compound, system, method, remark, result
adsorbate-free (111) surface of CoSi₂ whose outermost trilayer is Si-Co-Si, "reaction MoCl5 → MoCl4* + Cl* at a full inhibitor layer of (dimethylamino)trimethylsilane (bound by SiMe3(NMe2) → SiC5H14N* + H*; 2.7 per nm²), less one molecule per cell,, 1.10 nm² surface unit cell, gas-phase pressure of 10 Pa", transition-state theory on optB88-vdW//r2SCAN+rVV10, "not checked against measurements; from a constrained structure, not a true saddle; the adsorbed precursor is ionized, so this holds only at about one per cell; with estimated vibrations", "log10(r_fwd / s⁻¹) per site at 400 °C, reverse reaction neglected 4.1"
clean TiN (100) facet, "reaction [C4H9S]* + InCp → C5H5* + [C4H9S]In (InCp = (cyclopentadienyl)indium) at a full inhibitor layer of butanethiol (bound by BuSH → C4H9S* + ½ H2; 5.6 per nm²), 1.78 nm² surface unit cell, gas-phase pressure of 10 Pa", transition-state theory on rev-vdW-DF2//r2SCAN+rVV10, "not checked against measurements; from a constrained structure, not a true saddle; the final products' energy is unknown; the reference layer relaxed to a lower form; with estimated vibrations", "log10 of the net rate per site in s⁻¹ at 150 °C, ignoring competing reactions -41.9; log10 of the net rate per site in s⁻¹ at 250 °C, ignoring competing reactions -33.9; log10 of the net rate per site in s⁻¹ at 350 °C, ignoring competing reactions -28.3"
amorphous HfO2 with 6.7 OH per nm², "reaction Hf(NMe2)4 → HfC8H24N4(H)* (in which the surface's O-H bond parts, with what it took from the surface in brackets; Hf(NMe2)4 = tetrakis(dimethylamido)hafnium) at a full inhibitor layer of phenylphosphonic acid (bound by PhPO3H2 + OH* → PC6H5O3* + H* + H2O; 3.3 per nm²), 1.19 nm² cell", r2SCAN+rVV10, one patch of a glass that a learned potential made, Bader charge on the reacting O atom in the transition state -1.29 e; Bader charge on the reacting H atom in the transition state 0.57 e; Bader charge on the reacting N atom in the transition state -1.19 e
bare platinum(111), "MoO2Cl2 adsorbed on a full inhibitor layer of acetic acid (bound by AcOH → C2H3O2* + ½ H2; 7.2 per nm²), less one molecule per cell,, 1.67 nm² surface unit cell, gas-phase pressure of 10 Pa", transition-state theory on optB88-vdW//r2SCAN+rVV10, not checked against measurements; with estimated vibrations, "log10 of the equilibrium site occupancy (fraction of sites) by the intact molecule at 400 °C, neglecting reactions -7.3"
wurtzite CoO(0001) with 5.7 bridging OH per nm² (a model of cobalt's native oxide), "reaction O-[C3H9Si]* + Hf(NMe2)4 → O-Hf(NMe2)3* + [C3H9Si]NMe2 (Hf(NMe2)4 = tetrakis(dimethylamido)hafnium) at a full inhibitor layer of (dimethylamino)trimethylsilane (bound by SiMe3(NMe2) + H* → SiC3H9* + C2H7N; 2.8 per nm²), less one molecule per cell,, 1.40 nm² cell", r2SCAN+rVV10, not checked against measurements, "apparent activation energy relative to the separated reactants 0.17 eV; E_TS − E_IS, with the adsorbed state as initial state (IS) 0.95 eV; E(adsorbed products) − E(separated reactants) -0.22 eV; reaction energy from the separated reactants to the separated products -0.61 eV"
"Si0.5Ge0.5(100)-(2×1), with one H on each dimer atom", "reaction Si-H* + Hf(NMe2)4 → Si-NMe2* + HfH(NMe2)3 (Hf(NMe2)4 = tetrakis(dimethylamido)hafnium), 1.22 nm² cell, gas at 10 Pa", transition-state theory on optB88-vdW//r2SCAN+rVV10, "r2SCAN+rVV10 missed its lab check on sticking probabilities; an approximate top, which may be no true saddle; one random arrangement of the alloy; with estimated vibrations", "log10 of the net rate per site in s⁻¹ at 150 °C, ignoring competing reactions -3.0; log10 of the net rate per site in s⁻¹ at 250 °C, ignoring competing reactions -3.2; log10 of the net rate per site in s⁻¹ at 350 °C, ignoring competing reactions -3.3; log10 of the net rate per site in s⁻¹ at 450 °C, ignoring competing reactions -3.3"
amorphous Al₂O₃ with 7.2×10¹⁴ OH/cm², "MoCl5 adsorbed on a full inhibitor layer of phenylphosphonic acid (bound by PhPO3H2 + OH* → PC6H6O3* + H2O; 3.6 per nm²), A = 1.11 nm² per cell", transition-state theory on rev-vdW-DF2//r2SCAN+rVV10, not checked against measurements; one patch of a glass that a learned potential made; the slab has a lower form; with estimated vibrations, activation energy for molecular desorption from the Arrhenius equation at 400 °C 0.69 eV; log10(k_des/s⁻¹) for molecular desorption at 250 °C 9.9; log10(k_des/s⁻¹) for molecular desorption at 400 °C 11.4; log10(k_des/s⁻¹) for molecular desorption at 550 °C 12.3
amorphous TiO₂ with 4.1 OH·nm⁻² following the surface reaction O-H* + Ru(dmpd)2 → O-Ru(dmpd)* + Hdmpd, "reaction Ru(dmpd)* + H2 → RuH* + Hdmpd, A = 1.46 nm² per cell", HSE06-D3(BJ)//r2SCAN+rVV10, not checked against measurements; one patch of a glass that a learned potential made; the precursor's own reaction is doubtful, "E_TS − E_IS, with the adsorbed state as initial state (IS) 0.38 eV; apparent activation energy relative to the separated reactants -0.16 eV; E(adsorbed products) − E(separated reactants) -0.43 eV; reaction energy from the separated reactants to the separated products 3.04 eV; desorption energy of the gaseous by-product 3.47 eV"
amorphous SiO₂ with 4.1×10¹⁴ OH/cm², "reaction O-H* + NiCp2 → O-Ni(C5H5)* + CpH (NiCp2 = bis(cyclopentadienyl)nickel), 1.45 nm² surface unit cell, gas-phase pressure of 10 Pa", transition-state theory on rev-vdW-DF2//r2SCAN+rVV10, not checked against measurements; its electronic state is in doubt; one patch of a glass that a learned potential made; the reference surface relaxed to a lower form; the slab has a lower form, Arrhenius activation energy for desorption of the gaseous product at 250 °C 0.60 eV; log10 of the first-order rate constant for desorption of the gaseous product in s⁻¹ at 250 °C 10.8
"amorphous WO3 with 4.1 OH per nm² (a model of tungsten's native oxide), carrying the product of O-H* + Mo(cht)(CO)3 → O-Mo(CO)3(cht·H)*", "reaction Mo(CO)3(cht·H)* + H2 → MoH(CO)3(cht·H)* + H* (with that H on an atom that held the fragment), 1.46 nm² surface unit cell, gas-phase pressure of 10 Pa", transition-state theory on optB88-vdW//r2SCAN+rVV10, "not checked against measurements; a by-product's leaving isn't counted; a lower path may exist; a product has no bond to the surface, and might desorb; an unconfirmed saddle; one patch of a glass that a learned potential made; other bonds change too; the precursor's own reaction is doubtful; the product can fall back, so it assumes a further step that takes 1 s; with estimated vibrations", "log10 of the net rate per site in s⁻¹ at 150 °C, ignoring competing reactions -14.2; log10 of the net rate per site in s⁻¹ at 250 °C, ignoring competing reactions -13.7; log10 of the net rate per site in s⁻¹ at 350 °C, ignoring competing reactions -13.4; log10 of the net rate per site in s⁻¹ at 450 °C, ignoring competing reactions -13.2"
bare tungsten(110), "reaction MoO2(acac)2 → C10H13MoO6* + H* (by C-H scission; MoO2(acac)2 = bis(acetylacetonato)dioxomolybdenum) at a full inhibitor layer of (dimethylamino)trimethylsilane (bound by SiMe3(NMe2) → SiC5H14N* + ½ H2; 2.0 per nm²), 1.48 nm² surface unit cell, gas-phase pressure of 10 Pa", transition-state theory on rev-vdW-DF2//r2SCAN+rVV10, not checked against measurements; with estimated vibrations, "log10 of the surface reaction rate constant relative to the adsorbed state, k in s⁻¹, T = 250 °C -10.5"
"AlN(0001), with NH2 on three in four of the top Al atoms and NH3 on the rest, carrying the product of Mo(C6H6)2 → Mo(C6H6)* + C6H6", "H2 adsorbed, A = 1.00 nm² per cell", transition-state theory on optB88-vdW//r2SCAN+rVV10, not checked against measurements; the polar slab has an unscreened field; the precursor's own reaction is doubtful, log10(k_des/s⁻¹) for molecular desorption at 150 °C 11.3; log10(k_des/s⁻¹) for molecular desorption at 250 °C 11.3; log10(k_des/s⁻¹) for molecular desorption at 350 °C 11.3; log10(k_des/s⁻¹) for molecular desorption at 450 °C 11.3
bare Cu(111), "reaction Hf(MeCp)2Me2 → C14H19Hf* + H* (by C-H scission; Hf(MeCp)2Me2 = dimethylbis(methylcyclopentadienyl)hafnium) at a full inhibitor layer of butanethiol (bound by BuSH → C4H9S* + ½ H2; 6.1 per nm²), 1.48 nm² cell, gas at 10 Pa", transition-state theory on r2SCAN+rVV10, "not checked against measurements; a surface atom is drawn up, over an unknown barrier; from a constrained structure, not a true saddle; with estimated vibrations", "Arrhenius activation energy E_a with the adsorbed state as initial state, T = 250 °C 3.99 eV; log10 of the forward prefactor in s⁻¹ at 250 °C, with the adsorbed state as the initial state 14.1; log10 of the surface reaction rate constant relative to the adsorbed state, k in s⁻¹, T = 250 °C -24.4; log10 of the reaction probability per impingement at T = 250 °C -39.4"
amorphous Si₃N₄ surface with 4.3 NH₂ nm⁻² and 4.3 NH nm⁻², "reaction C9H22NO3Si* → C9H20O3Si + NH2* at a full inhibitor layer of (3-aminopropyl)triethoxysilane (bound by APTES → SiC9H22NO3* + H*; 1.7 per nm²), A = 1.16 nm² per cell", transition-state theory on rev-vdW-DF2//r2SCAN+rVV10, r2SCAN+rVV10 missed its lab check on layers' densities and losses; its edge-sharing tetrahedra may be unusually reactive; one patch of a glass that a learned potential made; the slab has a lower form, "E_a(forward, 250 °C) in the Arrhenius rate law 2.63 eV; decadic logarithm of the rate constant for the forward step in s⁻¹ at 250 °C -12.8; common logarithm of the rate coefficient for the reverse process (per second) at 250 °C -9.6; Arrhenius activation energy for desorption of the gaseous product at 250 °C 0.95 eV; log10 of the first-order rate constant for desorption of the gaseous product in s⁻¹ at 250 °C 10.6"
clean NiAl (110) facet, "tricarbonyl(trimethylenemethane)ruthenium adsorbed, A = 0.92 nm² per cell", optB88-vdW//r2SCAN+rVV10, not checked against measurements; the adsorbed molecule has a nearly broken bond, molecular ΔE_ads (negative for binding) -1.05 eV
disordered RuO₂ on Ru(0001) with an OH density of 3.8 nm⁻² (ruthenium native-oxide model), "reaction Ta(NMe2)5 → C10H29N5Ta* + H* (by C-H scission; Ta(NMe2)5 = pentakis(dimethylamido)tantalum), A = 1.57 nm² per cell", r2SCAN+rVV10, one patch of a glass that a learned potential made; other bonds change too, Bader charge on the reacting Ru atom in the transition state 1.20 e; Bader charge on the reacting C atom in the transition state 0.61 e; Bader charge on the reacting H atom in the transition state -0.08 e
(0001) facet of hexagonal La₂O₃ bearing 10.0 hydroxyl (OH) groups per square nanometer, "reaction MoCl5 → MoCl4* + Cl* at a full inhibitor layer of aniline (bound by aniline + OH* → C6H6N* + H2O; 3.3 per nm²), A = 1.20 nm² per cell", r2SCAN+rVV10, "an unconfirmed saddle; other bonds change too; the inhibitors move aside, over an unknown barrier; the slab has a lower form; the surface has many forms, and lower ones may exist", r‡(Mo–O) for the reacting atoms 2.90 Å; r‡(Cl–La) for the reacting atoms 3.66 Å; r‡(Mo–Cl) for the reacting atoms 2.39 Å
amorphous InGaZnO₄ with 6.9×10¹⁴ OH/cm², "reaction MoF6 → MoF5* + F* (with one of the surface's O pulled off it and onto the Mo), 1.16 nm² surface unit cell, gas-phase pressure of 10 Pa", transition-state theory on rev-vdW-DF2//r2SCAN+rVV10, "this method missed its lab check on sticking probabilities; a lower, reacted state exists; an approximate top, which may be no true saddle; includes a rearrangement of the surface; one patch of a glass that a learned potential made; other bonds change too; the saddle covers only part of the step; the saddle may be that of another motion; the slab has a lower form; with estimated vibrations", "Arrhenius activation energy E_a with the adsorbed state as initial state, T = 250 °C 0.07 eV; log10 of the surface reaction rate constant relative to the adsorbed state, k in s⁻¹, T = 250 °C 12.8; log10(r_fwd / s⁻¹) per site at 250 °C, reverse reaction neglected 4.2"
bare ruthenium(0001), "reaction HfCp2Me2 → C12H15Hf* + H* (by C-H scission; HfCp2Me2 = bis(cyclopentadienyl)dimethylhafnium) at a full inhibitor layer of butanethiol (bound by BuSH → C4H9S* + ½ H2; 5.7 per nm²), less one molecule per cell,, 1.57 nm² surface unit cell, gas-phase pressure of 10 Pa", transition-state theory on r2SCAN+rVV10, "not checked against measurements; an unconfirmed saddle; the inhibitors move aside, over an unknown barrier; with estimated vibrations", "Arrhenius activation energy E_a with the adsorbed state as initial state, T = 250 °C 1.45 eV; log10 of the forward prefactor in s⁻¹ at 250 °C, with the adsorbed state as the initial state 10.6; log10 of the surface reaction rate constant relative to the adsorbed state, k in s⁻¹, T = 250 °C -3.4; common logarithm of the rate coefficient for the reverse process (per second) at 250 °C 4.6; log10 of the reaction probability per impingement at T = 250 °C -16.0"
"NH₂/H-terminated Si(100)-(2×1) (one of each per dimer, all NH₂ on the same side of the dimer row)", "reaction Ru(tmm)(CO)3 → Ru(tmm)(CO)2* + CO (Ru(tmm)(CO)3 = tricarbonyl(trimethylenemethane)ruthenium), A = 1.18 nm² per cell", rev-vdW-DF2//r2SCAN+rVV10, r2SCAN+rVV10 missed its lab check on barriers, "E_TS − E_IS, with the adsorbed state as initial state (IS) 1.68 eV; apparent activation energy relative to the separated reactants 1.21 eV"
rutile SnO₂(110) bearing 4.7 on-top (terminal) OH and 4.7 bridging OH per square nanometre, "reaction O-H* + Ru(EtCp)2 → O-Ru(EtCp)* + EtCpH (Ru(EtCp)2 = bis(ethylcyclopentadienyl)ruthenium), A = 1.29 nm² per cell", rev-vdW-DF2//r2SCAN+rVV10, r2SCAN+rVV10 missed its lab check on barriers; sensitive to the slab's thickness, apparent activation energy relative to the separated reactants 1.24 eV
bare cobalt(0001), "reaction Hf(OiPr)4 → C12H27HfO4* + H* (by C-H scission; Hf(OiPr)4 = tetraisopropoxohafnium), 1.47 nm² surface unit cell, gas-phase pressure of 10 Pa", transition-state theory on r2SCAN+rVV10, this method missed its lab check on sticking probabilities; with estimated vibrations, "Arrhenius activation energy E_a with the adsorbed state as initial state, T = 250 °C 0.82 eV; log10 of the forward prefactor in s⁻¹ at 250 °C, with the adsorbed state as the initial state 13.3; log10 of the surface reaction rate constant relative to the adsorbed state, k in s⁻¹, T = 250 °C 5.4; common logarithm of the rate coefficient for the reverse process (per second) at 250 °C 7.9; log10 of the reaction probability per impingement at T = 250 °C 0.0"
hydroxylated monoclinic ZrO₂ (-111) surface with a bridging OH density of 4.5 nm⁻², "MoCl5 adsorbed on a full inhibitor layer of butanal (bound by butanal + H* → C4H9O*; 3.0 per nm²), less one molecule per cell,, A = 1.33 nm² per cell", transition-state theory on r2SCAN+rVV10, not checked against measurements; with estimated vibrations, activation energy for molecular desorption from the Arrhenius equation at 400 °C 1.47 eV; log10 of the frequency factor for molecular desorption in s⁻¹ at 400 °C 17.8; log10(k_des/s⁻¹) for molecular desorption at 250 °C 3.6; log10(k_des/s⁻¹) for molecular desorption at 400 °C 6.8; log10(k_des/s⁻¹) for molecular desorption at 550 °C 8.7
hydroxylated w-ZnO(0001) with 5.6 bridging OH nm⁻², "reaction Ru(tmm)(CO)3 → Ru(tmm)(CO)2* + CO (Ru(tmm)(CO)3 = tricarbonyl(trimethylenemethane)ruthenium) at a full inhibitor layer of (dimethylamino)trimethylsilane (bound by SiMe3(NMe2) + H* → SiC3H9* + C2H7N; 2.8 per nm²), A = 1.44 nm² per cell", optB88-vdW//r2SCAN+rVV10, "not checked against measurements; a structure isn't fully relaxed; from a constrained structure, not a true saddle; the polar slab has an unscreened field", "apparent activation energy relative to the separated reactants 2.93 eV; E_TS − E_IS, with the adsorbed state as initial state (IS) 3.44 eV; transition-state energy difference between the inhibited and uninhibited surfaces (inhibited − uninhibited, each at its best site) 2.45 eV"